Q: What does r²SCAN+rVV10 give for N2 adsorbed on bare monoclinic HfO2(001) (coverage 0.95 per nm², intact) (remark: the surface is metastable, as it has a lower form)?
A: The surface distortion energy is 0.04 eV, the E_def(adsorbate) is 0.00 eV, the interaction energy of the deformed adsorbate and surface is -0.47 eV, the adsorption energy contribution from nonlocal vdW correlation is -0.14 eV, the change in zero-point energy upon adsorption is 0.04 eV and the ω_max of the adsorbate (harmonic) is 2421 cm^-1.